formula	system	method	beta angle of the monoclinic unit cell [°]	cell volume normalized per cation site [Å³]
Sc-Ta co-doped m-HfO2 (P21/c), 6.25 cat% Sc and 6.25 cat% Ta	stress-free, one quasi-random Hf28Sc2Ta2O64 cell	r2SCAN+rVV10	99.3	34.03